DFT results

gaseous SiH2(CF3) (name: dihydrido(trifluoromethyl)silicon) was studied in ωB97M-V//ωB97X-D3(BJ), where its energy of the optimised, rearranged cation relative to the vertically ionised molecule equals -2.82 eV and its energy change on structural relaxation of the anion after vertical electron attachment equals -0.63 eV.
gaseous GeHMe (name: hydrido(methyl)germanium) was studied in ωB97M-V//ωB97X-D3(BJ), where its ΔE_relax (cation, neutral geometry → cation geometry) equals -0.41 eV and its energy change on structural relaxation of the anion after vertical electron attachment equals -0.05 eV.
gaseous Al(dmae) (name: (2-dimethylaminoethoxo)aluminium) was studied in ωB97M-V//ωB97X-D3(BJ), where its ΔE_relax (cation, neutral geometry → cation geometry) equals -0.41 eV.
gaseous MoH2Cl4 (name: tetrachlorodihydridomolybdenum) was studied in ωB97M-V//ωB97X-D3(BJ) (remark: the neutral has a lower form), where its cation relaxation energy, E(relaxed) − E(at neutral geometry), for a cation in loosely bound fragments equals -3.06 eV and its anion energy change on relaxation from the neutral geometry (with rearrangement) equals -0.79 eV.
gaseous GaMe2(CH2SiMe3) (name: dimethyl(trimethylsilylmethyl)gallium) was studied in ωB97M-V//ωB97X-D3(BJ), where its ΔE_relax (cation, neutral geometry → cation geometry) equals -0.89 eV.
Within ωB97M-V//ωB97X-D3(BJ), gaseous PCl5 (name: phosphorus pentachloride) is found to have a cation relaxation energy, E(relaxed) − E(at neutral geometry), for a cation in loosely bound fragments of -1.81 eV and an energy change on structural relaxation of the anion after vertical electron attachment of -1.31 eV.
gaseous Ti(iPr)Cl3 (name: trichloro(isopropyl)titanium) was studied in ωB97M-V//ωB97X-D3(BJ), where its ΔE_relax (cation, neutral geometry → cation geometry) equals -0.72 eV and its energy change on structural relaxation of the anion after vertical electron attachment equals -0.50 eV.
Within ωB97M-V//ωB97X-D3(BJ), gaseous GaMe2(SiCl3) (name: dimethyl(trichlorosilyl)gallium) is found to have a ΔE_relax (cation, neutral geometry → cation geometry) of -0.87 eV and an energy change on structural relaxation of the anion after vertical electron attachment of -0.59 eV.
gaseous Ru(dmpd)2 (name: bis(2,4-dimethylpentadienyl)ruthenium) was studied in ωB97M-V//ωB97X-D3(BJ), where its ΔE_relax (cation, neutral geometry → cation geometry) equals -0.64 eV.
Within ωB97M-V//ωB97X-D3(BJ), gaseous TiCl3 (name: titanium trichloride) is found to have a ΔE_relax (cation, neutral geometry → cation geometry) of -0.29 eV and an energy change on structural relaxation of the anion after vertical electron attachment of -0.47 eV.
gaseous LuMe3 (name: trimethyllutetium) was studied in ωB97M-V//ωB97X-D3(BJ), where its ΔE_relax (cation, neutral geometry → cation geometry) equals -0.67 eV and its energy change on structural relaxation of the anion after vertical electron attachment equals -0.14 eV.
gaseous SiF3(NHMe) (name: trifluoro(methylamino)silane) was studied in ωB97M-V//ωB97X-D3(BJ), where its ΔE_relax (cation, neutral geometry → cation geometry) equals -0.63 eV.
Within ωB97M-V//ωB97X-D3(BJ), gaseous Hf(NCO)2 (name: bis(isocyanato)hafnium) is found to have a ΔE_relax (cation, neutral geometry → cation geometry) of -0.54 eV and an energy change on structural relaxation of the anion after vertical electron attachment of -0.23 eV.
gaseous Rh(CO)(PMe3) (name: carbonyl(trimethylphosphine)rhodium) was studied in ωB97M-V//ωB97X-D3(BJ), where its ΔE_relax (cation, neutral geometry → cation geometry) equals -0.67 eV and its energy change on structural relaxation of the anion after vertical electron attachment equals -0.32 eV.
Within ωB97M-V//ωB97X-D3(BJ), gaseous BH2(SMe) (name: (methanethiolato)borane) is found to have a ΔE_relax (cation, neutral geometry → cation geometry) of -0.38 eV.
Within ωB97M-V//ωB97X-D3(BJ), gaseous SiClBr2I (name: dibromochloroiodosilane) is found to have a ΔE_relax (cation, neutral geometry → cation geometry) of -0.40 eV and an energy change on structural relaxation of the anion after vertical electron attachment of -1.22 eV.
gaseous Pt(CO)3(NH3) (name: amminetricarbonylplatinum) was studied in ωB97M-V//ωB97X-D3(BJ), where its ΔE_relax (cation, neutral geometry → cation geometry) equals -1.12 eV and its E_anion(relaxed, weakly bound fragments) − E_anion(neutral geometry) equals -0.99 eV.
Within ωB97M-V//ωB97X-D3(BJ), gaseous HfI4 (name: hafnium tetraiodide) is found to have a ΔE_relax (cation, neutral geometry → cation geometry) of -0.39 eV and an energy change on structural relaxation of the anion after vertical electron attachment of -0.35 eV.
gaseous NbI3 (name: niobium triiodide) was studied in ωB97M-V//ωB97X-D3(BJ), where its ΔE_relax (cation, neutral geometry → cation geometry) equals -0.09 eV and its energy change on structural relaxation of the anion after vertical electron attachment equals -0.31 eV.
gaseous Rh(SiH3)(CO) (name: carbonyl(silyl)rhodium) was studied in ωB97M-V//ωB97X-D3(BJ), where its ΔE_relax (cation, neutral geometry → cation geometry) equals -0.44 eV and its energy change on structural relaxation of the anion after vertical electron attachment equals -0.74 eV.
gaseous HfCl3(OEt) (name: trichloro(ethoxo)hafnium) was studied in ωB97M-V//ωB97X-D3(BJ), where its ΔE_relax (cation, neutral geometry → cation geometry) equals -0.70 eV.
Within ωB97M-V//ωB97X-D3(BJ), gaseous dmp (name: 3-dimethylaminopropyl radical) is found to have an energy of the optimised, rearranged cation relative to the vertically ionised molecule of -3.19 eV.
Within ωB97M-V//ωB97X-D3(BJ), gaseous GaF3(NCMe) (name: (acetonitrile)trifluorogallium) is found to have a ΔE_relax (cation, neutral geometry → cation geometry) of -1.25 eV.
Within ωB97M-V//ωB97X-D3(BJ), gaseous Si(CH2SiMe3)Cl3 (name: trichloro(trimethylsilylmethyl)silane) is found to have a ΔE_relax (cation, neutral geometry → cation geometry) of -0.97 eV.
gaseous InF3(OMe2) (name: (dimethyl ether)trifluoroindium) was studied in ωB97M-V//ωB97X-D3(BJ), where its cation relaxation energy, E(relaxed) − E(at neutral geometry), for a cation in loosely bound fragments equals -1.51 eV and its E_anion(relaxed, weakly bound fragments) − E_anion(neutral geometry) equals -1.39 eV.
Within ωB97M-V//ωB97X-D3(BJ), gaseous Bi(NH2)3 (name: triamidobismuth) is found to have a ΔE_relax (cation, neutral geometry → cation geometry) of -0.38 eV.
Within ωB97M-V//ωB97X-D3(BJ), gaseous c-C4H7F (name: fluorocyclobutane) is found to have a ΔE_relax (cation, neutral geometry → cation geometry) of -1.17 eV.
Within ωB97M-V//ωB97X-D3(BJ), gaseous MoI3 (name: molybdenum triiodide) is found to have a ΔE_relax (cation, neutral geometry → cation geometry) of -0.07 eV and an energy change on structural relaxation of the anion after vertical electron attachment of -0.61 eV.
gaseous WCpH (name: (cyclopentadienyl)hydridotungsten) was studied in ωB97M-V//ωB97X-D3(BJ), where its ΔE_relax (cation, neutral geometry → cation geometry) equals -0.24 eV and its energy change on structural relaxation of the anion after vertical electron attachment equals -0.02 eV.
gaseous SbS2 (name: antimony disulfide) was studied in ωB97M-V//ωB97X-D3(BJ) (remark: spin-contaminated), where its energy of the optimised, rearranged cation relative to the vertically ionised molecule equals -1.85 eV.
Within ωB97M-V//ωB97X-D3(BJ), gaseous In(CH2SiMe3)Cl2 (name: dichloro(trimethylsilylmethyl)indium) is found to have a ΔE_relax (cation, neutral geometry → cation geometry) of -0.74 eV and an energy change on structural relaxation of the anion after vertical electron attachment of -1.52 eV.
gaseous AlMe2(OH) (name: hydroxodimethylaluminium) was studied in ωB97M-V//ωB97X-D3(BJ), where its ΔE_relax (cation, neutral geometry → cation geometry) equals -0.71 eV.